First-principles data

crystal	symmetry	system	functional	remark	result
Ni2GaGe3	R3m, rhombohedral	(0001) surface, spin-unpolarized	r2SCAN meta-GGA	-	surface energy γ 0.8 J/m^2
YFe4Ge2	Pnnm, orthorhombic	double counting: fixed, kelvin: 600	r2SCAN+DMFT at 600 K with a fixed double counting, paramagnetic	-	Eg (DMFT, paramagnetic) 0.0 eV
Nb4N5	I4/m, tetragonal	-	r2SCAN meta-GGA	-	shear elastic modulus 172 GPa; Young's modulus 431 GPa
YHg8Cd7O16	C2/m, monoclinic	(010) surface	r2SCAN meta-GGA	-	surface energy γ 0.5 J/m^2
Pb31GeSe32	R3m, rhombohedral	-	DFT-LDA	-	volume per atom 27 Å3/atom
Y2Ni4Ga3	R-3m	-	r2SCAN meta-GGA	-	ΔHf -0.4 eV per atom
Li4OI2	I4/mmm, tetragonal	-	r2SCAN+D4	-	shear elastic modulus 16 GPa; Young's modulus 39 GPa
Cu6ZnGe	P4/mmm, tetragonal	-	r2SCAN+rVV10	-	net magnetization 0.0 Bohr magnetons per atom
chalcopyrite LiGaTe2	-	-	the study of doping limits (r2SCAN, against HSE06's band edges)	-	EC − EF at the n-type doping limit 0.85 eV; p-type dopability limit above the valence band edge 0.19 eV; lower of the two doping limits, each measured into the gap from its band edge 0.19 eV
Ti2GeO6	P42/mnm, tetragonal	spin-unpolarized	r2SCAN meta-GGA	-	ΔHf -2.8 eV per atom
Hf2InGa2	P4/mbm	(211) surface	r2SCAN meta-GGA	-	work function φ 4.4 eV
Co2VAl	Fm-3m, cubic	(110) surface	r2SCAN meta-GGA	-	work function φ 4.8 eV
Sr2ZnAl	R3m, rhombohedral	-	r2SCAN meta-GGA	-	crystal density 3.08 g cm⁻³; ΔE vs. competing phases 13 meV/atom; cohesion energy 2.38 eV per atom; D(EF) 0.98 per eV per atom
Mg16Co15PtGe16	I-42m, tetragonal	-	r2SCAN meta-GGA	-	theoretical band gap 0.0 eV
RuPt3	P4/mmm, tetragonal	(001) surface, slab: large	r2SCAN meta-GGA	-	E_ads(H) from r2SCAN -0.64 eV; E_ads(S) from r2SCAN -2.173 eV; difference in adsorption energies (H minus S) at the r²SCAN level 1.53 eV
stannite CuZn2InS4	I-42m, tetragonal	-	r2SCAN+rVV10	no self-trapped carrier was found	self-trapping energy of the hole polaron 0.00 eV
Mg3Bi2	Ia-3, cubic	(110) surface	r2SCAN meta-GGA	-	surface energy γ 0.4 J/m^2
CoRu3In	Cm, monoclinic	-	r2SCAN meta-GGA	-	bulk elastic modulus 185 GPa
Fe3Ni8	C2/m, monoclinic	-	r2SCAN meta-GGA	-	net magnetization 1.3 Bohr magnetons per atom
Sc3Se	Cmcm, orthorhombic	-	r2SCAN+rVV10	-	volume per atom 21 Å3/atom
La2MgSnO6	P21/c	-	G0W0 with spin-orbit coupling	-	theoretical band gap 6.5 eV
TlDy6S4	Cmcm, orthorhombic	-	r2SCAN meta-GGA	4f levels left out	theoretical band gap 0.0 eV
BiCo8O4(PO4)3F4	P1	-	r2SCAN+U	-	shear elastic modulus 36 GPa; Young's modulus 99 GPa
AgInSeS	I212121, orthorhombic	-	r2SCAN meta-GGA	-	ΔHf -0.6 eV per atom
HfVSi	P4/nmm, tetragonal	(110) surface	r2SCAN meta-GGA	-	work function φ 4.0 eV
Sr3Zn3Ga	C2/m, monoclinic	-	r2SCAN meta-GGA	-	ΔHf -0.3 eV per atom
Ca16FeSi7O32	P1, triclinic	-	HSE06 hybrid DFT	-	theoretical band gap 2.5 eV
BaMg3O4	Pm-3m, cubic	-	r2SCAN meta-GGA	-	net magnetization 0.0 Bohr magnetons per atom
BaPt2Al5	Immm, orthorhombic	-	r2SCAN meta-GGA	-	ΔHf -0.9 eV per atom
NbGe2	P6222	(11-21) surface	r2SCAN meta-GGA	on (11−21), with the saddle 0.10 eV below the gas	dissociative adsorption barrier of gas-phase H2O (r2SCAN) 0.00 eV
Mn6FeZnN2	P4/mmm, tetragonal	-	r2SCAN meta-GGA	-	ΔHf -0.3 eV per atom
FeVO4	Cmcm	-	r2SCAN meta-GGA	-	net magnetization 0.0 Bohr magnetons per atom